According to LAK on r2SCAN geometries, a Ga atom (neighbours O at 1.87, 1.91, 1.96, 1.97 and 1.99 Å; nearest metal Ga at 2.87 Å; 6.83 Å from the defect) at an O vacancy holding two H (charge +1; as one H on metal and a hydroxyl; the missing O was bonded to 3 Ga; nearest metals Ga at 2.0 Å, Ga at 2.2 Å, Ga at 2.6 Å, Ga at 2.7 Å and Ga at 2.9 Å) in am-Ga2O3 (remark: not checked against measurements; a learned potential made the glass; the isotropic part lacks core polarization; this form is never the stable one in HSE06) has an isotropic ⁶⁹Ga hyperfine coupling of 78.9 MHz, a principal ⁶⁹Ga hyperfine value (smallest in size) of 76.5 MHz, a principal ⁶⁹Ga hyperfine value (middle in size) of 76.6 MHz and a principal ⁶⁹Ga hyperfine value (largest in size) of 83.5 MHz.
At the LAK on r2SCAN geometries level, a Ga atom (neighbours O at 1.80, 1.81 and 1.85 Å; nearest metal In at 2.99 Å; 2.04 Å from the defect) at an O vacancy (charge +1; the missing O was bonded to 3 In and 1 Ga; nearest metals In at 1.8 Å, Ga at 2.0 Å, In at 2.5 Å, In at 2.6 Å and Zn at 3.2 Å) in amorphous InGaZnO4 of low density (5.53 g/cm³) (remark: not checked against measurements; a learned potential made the glass; the isotropic part lacks core polarization; this form is never the stable one in HSE06) shows an isotropic ⁶⁹Ga hyperfine coupling of 606 MHz, a principal ⁶⁹Ga hyperfine value (smallest in size) of 556 MHz, a principal ⁶⁹Ga hyperfine value (middle in size) of 559 MHz and a principal ⁶⁹Ga hyperfine value (largest in size) of 702 MHz.
At the DFT-r2SCAN level, a Ga atom (neighbours O at 1.82, 1.84 and 1.91 Å; H at 1.62 Å; nearest metal Zn at 3.03 Å; 1.62 Å from the defect) at an O vacancy holding one H (charge 0; as H on metal; the missing O was bonded to 3 Ga; nearest metals Ga at 1.7 Å, Ga at 2.2 Å, Ga at 2.3 Å, Zn at 3.2 Å and Ga at 3.5 Å) in a-GaZnO (Ga:Zn = 5:1) (remark: not checked against measurements; a learned potential made the glass; this method's Ga and In couplings were 30 to 70% too small in two measured radicals; the isotropic part lacks core polarization; this form is never the stable one in HSE06) shows an isotropic ⁶⁹Ga hyperfine coupling of 804 MHz, a principal ⁶⁹Ga hyperfine value (smallest in size) of 774 MHz, a principal ⁶⁹Ga hyperfine value (middle in size) of 775 MHz and a principal ⁶⁹Ga hyperfine value (largest in size) of 862 MHz.